Computed values

Calculations on In2PdPt2ZnZr3 (space group Amm2) with r²SCAN yield a mean Bader basin volume V_Bader of Zr of 14.3 Å^3, a mean Bader basin volume V_Bader of Pd of 20.5 Å^3, a mean Bader basin volume V_Bader of Pt of 25.4 Å^3, a mean Bader basin volume V_Bader of Zn of 14.8 Å^3 and a mean Bader basin volume V_Bader of In of 19.8 Å^3.
With r²SCAN, we obtain for AgHfIn (space group Pmmn) a mean Bader basin volume V_Bader of Hf of 19.1 Å^3, a mean Bader basin volume V_Bader of Ag of 19.5 Å^3 and a mean Bader basin volume V_Bader of In of 22.7 Å^3.
Calculations on Cu2Eu3P4Zn2 (space group P-3m1) with r²SCAN yield a mean Bader basin volume V_Bader of Eu of 19.2 Å^3, a mean Bader basin volume V_Bader of Cu of 15.4 Å^3, a mean Bader basin volume V_Bader of Zn of 14.1 Å^3 and a mean Bader basin volume V_Bader of P of 24.5 Å^3.
Calculations on Zr3Si (space group I4/mmm) with r²SCAN yield a mean Bader basin volume V_Bader of Zr of 18.4 Å^3 and a mean Bader basin volume V_Bader of Si of 25.8 Å^3.
With r²SCAN+U, we obtain for layered LiCrO2 (space group R-3m) a mean Bader basin volume V_Bader of Li of 2.9 Å^3, a mean Bader basin volume V_Bader of Cr of 7.5 Å^3 and a mean Bader basin volume V_Bader of O of 12.3 Å^3.
Calculations on GaMg2Zn3 (space group Cm) with r²SCAN yield a mean Bader basin volume V_Bader of Mg of 6.7 Å^3, a mean Bader basin volume V_Bader of Zn of 21.7 Å^3 and a mean Bader basin volume V_Bader of Ga of 24.4 Å^3.
With r²SCAN, we obtain for Sc11Ga4Al9 (space group Cmmm) a mean Bader basin volume V_Bader of Sc of 12.5 Å^3, a mean Bader basin volume V_Bader of Ga of 25.3 Å^3 and a mean Bader basin volume V_Bader of Al of 23.9 Å^3.
With r²SCAN, we obtain for AsBa2InPt6 (space group R-3m) a mean Bader basin volume V_Bader of Ba of 27.2 Å^3, a mean Bader basin volume V_Bader of Pt of 23.7 Å^3, a mean Bader basin volume V_Bader of In of 18.4 Å^3 and a mean Bader basin volume V_Bader of As of 16.0 Å^3.
With r²SCAN+rVV10, we obtain for C15H18BrNO3 (space group P21) a mean Bader basin volume V_Bader of C of 9.1 Å^3, a mean Bader basin volume V_Bader of H of 6.4 Å^3, a mean Bader basin volume V_Bader of O of 15.8 Å^3, a mean Bader basin volume V_Bader of N of 6.7 Å^3 and a mean Bader basin volume V_Bader of Br of 37.3 Å^3.
With r²SCAN, we obtain for Ag2Cr3S8Sb (space group R-3m) a mean Bader basin volume V_Bader of Ag of 21.2 Å^3, a mean Bader basin volume V_Bader of Cr of 9.9 Å^3, a mean Bader basin volume V_Bader of Sb of 15.8 Å^3 and a mean Bader basin volume V_Bader of S of 23.3 Å^3.
With r²SCAN, we obtain for Sc8Ag2Sn (space group C2/m) a mean Bader basin volume V_Bader of Sc of 16.6 Å^3, a mean Bader basin volume V_Bader of Ag of 35.1 Å^3 and a mean Bader basin volume V_Bader of Sn of 42.6 Å^3.
With r²SCAN, we obtain for CuFeGa2Ir4 (space group P4/mmm) a mean Bader basin volume V_Bader of Fe of 9.0 Å^3, a mean Bader basin volume V_Bader of Ir of 17.4 Å^3, a mean Bader basin volume V_Bader of Cu of 9.6 Å^3 and a mean Bader basin volume V_Bader of Ga of 9.7 Å^3.
Calculations on Bi3CrO7 (space group C2221) with r²SCAN+U yield a mean Bader basin volume V_Bader of Bi of 16.3 Å^3, a mean Bader basin volume V_Bader of Cr of 7.4 Å^3 and a mean Bader basin volume V_Bader of O of 13.1 Å^3.
With r²SCAN+rVV10, we obtain for C10H13N3O (space group P-1) a mean Bader basin volume V_Bader of C of 8.0 Å^3, a mean Bader basin volume V_Bader of H of 6.3 Å^3, a mean Bader basin volume V_Bader of O of 13.4 Å^3 and a mean Bader basin volume V_Bader of N of 17.2 Å^3.
With r²SCAN, we obtain for Pd2SbSn (space group Pmma) a mean Bader basin volume V_Bader of Pd of 19.1 Å^3, a mean Bader basin volume V_Bader of Sn of 20.6 Å^3 and a mean Bader basin volume V_Bader of Sb of 22.6 Å^3.
With r²SCAN, we obtain for As3C3Nb2Ta4 (space group C2/c) a mean Bader basin volume V_Bader of Ta of 12.5 Å^3, a mean Bader basin volume V_Bader of Nb of 12.5 Å^3, a mean Bader basin volume V_Bader of C of 11.8 Å^3 and a mean Bader basin volume V_Bader of As of 20.3 Å^3.
With r²SCAN, we obtain for B2 YZn a mean Bader basin volume V_Bader of Y of 17.6 Å^3 and a mean Bader basin volume V_Bader of Zn of 27.8 Å^3.
Calculations on Nd(NO3)3·6H2O (space group P-1) with r²SCAN+rVV10 yield a mean Bader basin volume V_Bader of N of 5.7 Å^3, a mean Bader basin volume V_Bader of H of 1.8 Å^3, a mean Bader basin volume V_Bader of Nd of 15.5 Å^3 and a mean Bader basin volume V_Bader of O of 16.0 Å^3.
With r²SCAN+U, we obtain for DyFeGe2O7 (space group C2/m) a mean Bader basin volume V_Bader of Dy of 13.9 Å^3, a mean Bader basin volume V_Bader of Fe of 8.0 Å^3, a mean Bader basin volume V_Bader of Ge of 7.5 Å^3 and a mean Bader basin volume V_Bader of O of 14.1 Å^3.
Calculations on CsCuCdS2 (space group Cmme) with r²SCAN+rVV10 yield a mean Bader basin volume V_Bader of Cs of 36.2 Å^3, a mean Bader basin volume V_Bader of Cu of 17.9 Å^3, a mean Bader basin volume V_Bader of Cd of 18.6 Å^3 and a mean Bader basin volume V_Bader of S of 29.3 Å^3.
Calculations on ordered Mg0.25Cd0.75Br2 (space group R-3m) with r²SCAN+rVV10 yield a mean Bader basin volume V_Bader of Mg of 6.0 Å^3, a mean Bader basin volume V_Bader of Cd of 16.8 Å^3 and a mean Bader basin volume V_Bader of Br of 35.2 Å^3.
Calculations on Li2C6H4O8S2·2H2O (space group P-1) with r²SCAN+rVV10 yield a mean Bader basin volume V_Bader of Li of 3.1 Å^3, a mean Bader basin volume V_Bader of H of 2.9 Å^3, a mean Bader basin volume V_Bader of C of 10.3 Å^3, a mean Bader basin volume V_Bader of O of 16.0 Å^3 and a mean Bader basin volume V_Bader of S of 5.0 Å^3.
Calculations on LaAg4ZnAl2 (space group R-3m) with r²SCAN yield a mean Bader basin volume V_Bader of La of 23.9 Å^3, a mean Bader basin volume V_Bader of Ag of 23.1 Å^3, a mean Bader basin volume V_Bader of Zn of 12.9 Å^3 and a mean Bader basin volume V_Bader of Al of 13.8 Å^3.
Calculations on Al2Au3La (space group Cmmm) with r²SCAN yield a mean Bader basin volume V_Bader of La of 21.8 Å^3, a mean Bader basin volume V_Bader of Au of 24.9 Å^3 and a mean Bader basin volume V_Bader of Al of 11.4 Å^3.